formula, symmetry, functional, remark, theoretical band gap [eV]
FrPmSe2, R-3m, HSE06, 4f levels left out, 2.55
SnP2O3Cl8, "P-1, no. 2", r²SCAN+rVV10, -, 3.81
HfTiMn2, Fm-3m, r2SCAN, -, 0.00
K2CuVS4, "Fddd, no. 70", HSE06, -, 2.29
VPO4, Cc, HSE06, -, 3.57
CsGd2F7, "Cmmm, no. 65", HSE06, -, 8.63
SmSbTe, P4/nmm, HSE06, 4f levels left out, 0.00
MnRhVO6, "P-31c, no. 163", r²SCAN+U, -, 0.81
Na2AgBr3, "Immm, no. 71", HSE06, -, 3.53
ScPdCuAu, "F-43m, no. 216", r2SCAN, -, 0.00
KLaO2, "P6_3/mmc, no. 194", HSE06, -, 5.24
SnIrSe, "P2_1/c, no. 14", HSE06, -, 0.91